Calculated properties

crystal  space group  case  method  lowest Γ-point optical phonon frequency (r2SCAN, negative if imaginary) [cm⁻¹]  highest Γ-point phonon frequency without LO-TO splitting (r2SCAN) [cm⁻¹]  r2SCAN frequency of the softest cell-doubling mode (imaginary shown as negative) [cm⁻¹]  max. imag. phonon freq. (r2SCAN, listed as negative, 0 if none) [cm⁻¹]  highest r2SCAN phonon frequency [cm⁻¹]  mean vibrational frequency from the r²SCAN functional [cm⁻¹]
GdPaO4  #141  -  harmonic phonons (r2SCAN, with PBEsol's Born charges)  120  653  71  0  653  317
LaYCu6Ga4Rh4O24  #195  element: Y  r2SCAN, harmonic  112  683  78  0  692  378
CaBAsO5  #144  -  r2SCAN, harmonic  74  1176  64  0  1190  483
Ga2Al4O9  P-3c1  -  r2SCAN, harmonic  118  820  63  0  844  462